DFT results

[DFT-PBE] GeSiO₄ (P2₁/c, monoclinic), (010)-oriented surface, 6.6 Å thick layer: mean nearest-neighbor separation = 1.773 Å, slab thickness between the outermost nuclei = 6.256 Å, minimum interatomic distance = 1.714 Å
[PBE+D3(BJ)] germanium phosphide (C2/m, monoclinic), 2D form, layer number N = 1: mean nearest-neighbor separation = 2.355 Å, thickness between the outermost atoms = 4.978 Å, lattice parameter a = 3.628 Å, unit-cell edge length b = 21.20 Å
[DFT-PBEsol] NbCoSn (F-43m), (110) surface, 10.4 Å film: mean nearest-neighbor separation = 2.471 Å, slab thickness between the outermost nuclei = 8.726 Å, minimum interatomic distance = 2.367 Å
[DFT (LDA)] Mn-Fe compound MnFe₃ (C2/m, monoclinic), (010)-oriented surface, 6.0 Å thick layer (remark: doubtful): mean nearest-neighbor separation = 2.273 Å, slab thickness between the outermost nuclei = 4.524 Å, minimum interatomic distance = 2.241 Å
[PBE+D3(BJ)] tantalum tungsten selenide TaWSe₄ (C2/m, monoclinic), 2D form, layer number N = 1: mean nearest-neighbor separation = 2.556 Å, thickness between the outermost atoms = 3.401 Å, lattice parameter a = 3.367 Å, unit-cell edge length b = 5.840 Å
[DFT-PBEsol] Li2RhGa (F-43m), (110) surface, 8.4 Å film: mean nearest-neighbor separation = 2.506 Å, slab thickness between the outermost nuclei = 7.431 Å, minimum interatomic distance = 2.437 Å
[DFT-PBEsol] copper, (110)-oriented surface, 18.9 Å thick layer: mean nearest-neighbor separation = 2.498 Å, slab thickness between the outermost nuclei = 17.53 Å, minimum interatomic distance = 2.453 Å
[PBE+D3(BJ)] Bi2Te3-type indium(III) telluride, 2D form, layer number N = 1: mean nearest-neighbor separation = 2.931 Å, thickness between the outermost atoms = 7.062 Å, lattice parameter a = 4.208 Å